DFT results

DFT-PBE predicts that a neutral sulfur vacancy (V<sub>S</sub>) (site 2 of 2) in Pb<sub>4</sub>S<sub>2</sub>SeTe (space group No. 160) (in-plane strain: -2% biaxial, plane: (0001), cell size: 32 atoms, μ<sub>i</sub> = μ<sub>i</sub>(pure element)) has a defect formation enthalpy ΔH<sub>f</sub> of 2.12 eV. PET-OMat-S (machine-learned potential) predicts that a neutral aluminum antisite on the nickel site (Al<sub>Ni</sub>) in Al<sub>2</sub>NiCo (space group No. 4) (relative to the pure elements, supercell of 32 atoms) has a defect formation enthalpy ΔH<sub>f</sub> of 0.59 eV. LAK gives a neutral Li-on-Sn antisite in Li2AgSn (space group Fm-3m) (32-atom cell, from the pure elements) (remark: doubtful: it includes the strain energy of another functional's geometry) a defect formation enthalpy ΔH<sub>f</sub> of 0.26 eV. DFT-PBEsol predicts that the neutral hydrogen interstitial (H<sub>i</sub>) in Al<sub>2</sub>GaInSe<sub>6</sub> (space group No. 146) (relative to the pure elements, supercell of 30 atoms) (remark: doubtful) has a defect formation enthalpy ΔH<sub>f</sub> of 1.11 eV. DFT-PBE gives a neutral niobium antisite on the tungsten site (Nb<sub>W</sub>) in AlWNbC (space group No. 187) (relative to the pure elements, supercell of 32 atoms) a defect formation enthalpy ΔH<sub>f</sub> of -1.22 eV. SevenNet-l3i5+D3(BJ) (machine-learned potential) gives a neutral Hf vacancy (site 1 of 2) in Hf2ZrTiO8 (space group Pm) (24-atom cell, from the pure elements) a defect formation enthalpy ΔH<sub>f</sub> of 16.27 eV. PBEsol+D3(BJ) gives the neutral hydrogen interstitial (H<sub>i</sub>) in Li<sub>3</sub>Sb (space group No. 225) (32-atom simulation cell, Sb-rich chemical potentials) (remark: doubtful: it includes the strain energy of another functional's geometry) a defect formation enthalpy ΔH<sub>f</sub> of 1.04 eV. MACE-MPA-0 (machine-learned potential) gives the neutral oxygen interstitial (O<sub>i</sub>) in NbHfC<sub>2</sub> (space group No. 166) (relative to the pure elements, supercell of 28 atoms) a defect formation enthalpy ΔH<sub>f</sub> of 1.15 eV. DFT-PBE predicts that a neutral Pt vacancy in PtPdGe2 (space group Pmn21) (32-atom cell, from the pure elements) has a defect formation enthalpy ΔH<sub>f</sub> of 1.46 eV. RPBE predicts that the neutral hydrogen interstitial (H<sub>i</sub>) in CaFCl (space group No. 194) (relative to the pure elements, supercell of 24 atoms) (remark: doubtful: it includes the strain energy of another functional's geometry) has a defect formation enthalpy ΔH<sub>f</sub> of 2.81 eV. DFT-PBEsol predicts that a neutral sodium vacancy (V<sub>Na</sub>) (site 2 of 2) in Al<sub>4</sub>LiNa<sub>3</sub>O<sub>8</sub> (space group No. 5) (relative to the pure elements, supercell of 32 atoms) has a defect formation enthalpy ΔH<sub>f</sub> of 4.24 eV. DFT-PBE predicts that a neutral Zr vacancy in Hf2Zr2CN3 (space group P-3m1) (32-atom cell, from the pure elements) (remark: doubtful: it includes the strain energy of another functional's geometry) has a defect formation enthalpy ΔH<sub>f</sub> of 4.50 eV. DFT-PBEsol predicts that a neutral N vacancy (next to 2 Hf and 4 Ti) in HfTi4N5 (space group C2/m) (30-atom cell, from the pure elements) has a defect formation enthalpy ΔH<sub>f</sub> of 3.16 eV. DFT-PBEsol gives a neutral sulfur self-interstitial (S<sub>i</sub>) in Cr<sub>2</sub>MnS<sub>4</sub> (space group No. 227) (relative to the pure elements, supercell of 28 atoms) a defect formation enthalpy ΔH<sub>f</sub> of 1.49 eV. PET-MAD-S 1.6 (machine-learned potential) predicts that a neutral indium antisite on the thallium site (In<sub>Tl</sub>) in TlSe-type InTlTe<sub>2</sub> (relative to the pure elements, supercell of 32 atoms) has a defect formation enthalpy ΔH<sub>f</sub> of 0.47 eV. DFT-PBEsol predicts that a neutral W vacancy in TiW (space group Pm-3m) (32-atom cell, Ti-rich) has a defect formation enthalpy ΔH<sub>f</sub> of 1.92 eV. DFT-PBEsol gives a neutral Ge vacancy in Hf3Ge2 (space group P4/mbm) (40-atom cell, Ge-rich) a defect formation enthalpy ΔH<sub>f</sub> of 3.46 eV. MACE-MPA-0 (machine-learned potential) predicts that a neutral lead vacancy (V<sub>Pb</sub>) (site 1 of 2) in PbGeC<sub>2</sub> (space group No. 156) (relative to the pure elements, supercell of 32 atoms) has a defect formation enthalpy ΔH<sub>f</sub> of 2.87 eV. DFT-PBEsol gives a neutral titanium self-interstitial (Ti<sub>i</sub>) in δ′-Ti<sub>2</sub>N (space group No. 141) (30-atom simulation cell, Ti-rich chemical potentials) a defect formation enthalpy ΔH<sub>f</sub> of 4.02 eV. MACE-MPA-0 (machine-learned potential) predicts that a neutral gallium vacancy (V<sub>Ga</sub>) in Al<sub>5</sub>Ga<sub>2</sub> (space group No. 166) (28-atom simulation cell, Ga-rich chemical potentials) has a defect formation enthalpy ΔH<sub>f</sub> of 0.40 eV. DFT-r2SCAN gives a neutral aluminum antisite on the copper site (Al<sub>Cu</sub>) in AlCuAg (space group No. 44) (relative to the pure elements, supercell of 27 atoms) a defect formation enthalpy ΔH<sub>f</sub> of 0.48 eV. PET-OMAD-S (machine-learned potential) gives a neutral niobium vacancy (V<sub>Nb</sub>) in Nb<sub>4</sub>PbCaBa<sub>2</sub>O<sub>12</sub> (space group No. 69) (relative to the pure elements, supercell of 40 atoms) a defect formation enthalpy ΔH<sub>f</sub> of 1.65 eV. PBE+D3(BJ) gives a neutral aluminum self-interstitial (Al<sub>i</sub>) in AlGaInSb<sub>3</sub> (space group No. 44) (+2% biaxial strain in the (100) plane ({100} in the parent tetragonal cell), 30-atom supercell, referenced to the pure elements) (remark: doubtful: it includes the strain energy of another functional's geometry) a defect formation enthalpy ΔH<sub>f</sub> of 1.95 eV. DFT-PBEsol predicts that a neutral mercury antisite on the selenium site (Hg<sub>Se</sub>) (site 2 of 4) in SnHg<sub>4</sub>GeSe<sub>8</sub> (space group No. 5) (relative to the pure elements, supercell of 28 atoms) (remark: doubtful: it includes the strain energy of another functional's geometry) has a defect formation enthalpy ΔH<sub>f</sub> of 1.49 eV. PET-OMAD-S (machine-learned potential) predicts that a neutral mercury antisite on the selenium site (Hg<sub>Se</sub>) in CdHgSeTe (space group No. 160) (relative to the pure elements, supercell of 28 atoms) has a defect formation enthalpy ΔH<sub>f</sub> of 2.32 eV. MACE-MPA-0 (machine-learned potential) predicts that a neutral S vacancy (site 4 of 8) in Al4GeSiS10 (space group Pmn21) (32-atom cell, from the pure elements) has a defect formation enthalpy ΔH<sub>f</sub> of 0.85 eV. vdW-DF-cx predicts that a neutral titanium self-interstitial (Ti<sub>i</sub>) in TiHfSSe<sub>3</sub> (space group No. 156) (relative to the pure elements, supercell of 24 atoms) (remark: doubtful: it includes the strain energy of another functional's geometry) has a defect formation enthalpy ΔH<sub>f</sub> of -1.61 eV. DFT-r2SCAN gives a neutral Cr-on-Ti antisite (site 1 of 2) in Ti4VCrC4 (space group C2/m) (30-atom cell, from the pure elements) (remark: doubtful: it includes the strain energy of another functional's geometry) a defect formation enthalpy ΔH<sub>f</sub> of 1.08 eV. SevenNet-l3i5 (machine-learned potential) gives a neutral tellurium vacancy (V<sub>Te</sub>) (site 2 of 2) in Zn<sub>3</sub>SeTe<sub>2</sub> (space group No. 36) (relative to the pure elements, supercell of 24 atoms) a defect formation enthalpy ΔH<sub>f</sub> of 2.71 eV. DFT (LDA) gives a neutral cesium vacancy (V<sub>Cs</sub>) in CsBrF<sub>4</sub> (space group No. 71) (relative to the pure elements, supercell of 24 atoms) (remark: doubtful: it includes the strain energy of another functional's geometry) a defect formation enthalpy ΔH<sub>f</sub> of 6.17 eV. DFT-PBE gives a neutral Al vacancy (site 2 of 5) in TiNb2Al9 (space group C2/m) (36-atom cell, from the pure elements) a defect formation enthalpy ΔH<sub>f</sub> of 2.72 eV. optB88-vdW predicts that a neutral carbon self-interstitial (C<sub>i</sub>) in ZrHf<sub>2</sub>C<sub>3</sub> (space group No. 164) (relative to the pure elements, supercell of 24 atoms) (remark: doubtful: it includes the strain energy of another functional's geometry) has a defect formation enthalpy ΔH<sub>f</sub> of 4.16 eV.